Computed values

| crystal | system | theory | remark | orders of magnitude by which uptake on Ru(0001) is faster than on SiO$_2$ at 150 °C | orders of magnitude by which uptake on Ru(0001) is faster than on SiO$_2$ at 250 °C | orders of magnitude by which uptake on Ru(0001) is faster than on SiO$_2$ at 350 °C |
|---|---|---|---|---|---|---|
| clean ruthenium (0001) versus OH-terminated amorphous SiO$_2$ (4.1 OH/nm²) | initial uptake of dicarbonyl(cyclopentadienyl)(ethyl)ruthenium after the inhibitor acetylacetone (enol) (100 Pa; a full layer wherever it stays), precursor partial pressure 10 Pa | transition-state theory on r²SCAN+rVV10 (no better than guessing on published processes) | this method missed its lab check on sticking probabilities; first steps on ideal surfaces, not a film's selectivity; one patch of a glass that a learned potential made; the slab has a lower form; this approach missed its lab check on selectivity; uptake on Ru(0001) may be too high; uptake on SiO2 is rough | -7.0 | -6.0 | -5.3 |